Simulation summary

- calcium nitride (C2/m): derived from HSE06, and from the study of doping limits (r2SCAN, against HSE06's band edges) energy difference between the n-type and p-type doping limits 1.54 eV
- Cu2BeGeTe4 (I-4): derived from HSE06, and from the study of doping limits (r2SCAN+rVV10, against HSE06's band edges) energy difference between the n-type and p-type doping limits 0.64 eV
- β-germanium nitride: derived from HSE06, and from the study of doping limits (r2SCAN, against HSE06's band edges) energy difference between the n-type and p-type doping limits 3.87 eV
- ilmenite-type CuVO3 (R-3): derived from HSE06, and from the study of doping limits (r2SCAN, against HSE06's band edges) energy difference between the n-type and p-type doping limits 0.95 eV
- BaAs2S4 (P21/c): derived from HSE06, and from the study of doping limits (r2SCAN+rVV10, against HSE06's band edges) energy difference between the n-type and p-type doping limits 1.07 eV
- Mg3CdO4 (Pmn21): derived from HSE06, and from the study of doping limits (r2SCAN, against HSE06's band edges) energy difference between the n-type and p-type doping limits 4.43 eV
- CsNaTiO3 (Cmcm): derived from HSE06, and from the study of doping limits (r2SCAN, against HSE06's band edges) energy difference between the n-type and p-type doping limits 4.11 eV
- BaLaCuSe3 (Pnma): derived from HSE06, and from the study of doping limits (r2SCAN+rVV10, against HSE06's band edges) energy difference between the n-type and p-type doping limits 1.49 eV
- CdIn2SnAs4 (I-42m): derived from HSE06, and from the study of doping limits (r2SCAN+rVV10, against HSE06's band edges) energy difference between the n-type and p-type doping limits 0.71 eV
- Cu2Al2Te3Se (C2): derived from HSE06, and from the study of doping limits (r2SCAN+rVV10, against HSE06's band edges) energy difference between the n-type and p-type doping limits 1.07 eV
- Ruddlesden–Popper Sr3Ti2O7 (I4/mmm): derived from HSE06, and from the study of doping limits (r2SCAN, against HSE06's band edges) energy difference between the n-type and p-type doping limits 3.48 eV
- Ca4Te3S (P4/mmm): derived from HSE06, and from the study of doping limits (r2SCAN+rVV10, against HSE06's band edges) energy difference between the n-type and p-type doping limits 3.32 eV
- CaCuSb (P63/mmc): derived from HSE06, and from the study of doping limits (r2SCAN, against HSE06's band edges) energy difference between the n-type and p-type doping limits 1.40 eV
- Cd2ZnO3 (Imm2): derived from HSE06, and from the study of doping limits (r2SCAN, against HSE06's band edges) energy difference between the n-type and p-type doping limits 3.30 eV
- CdAsP (Pna21): derived from HSE06, and from the study of doping limits (r2SCAN, against HSE06's band edges) energy difference between the n-type and p-type doping limits 2.13 eV
- CdBe4Te5 (I-4): derived from HSE06, and from the study of doping limits (r2SCAN, against HSE06's band edges) energy difference between the n-type and p-type doping limits 2.62 eV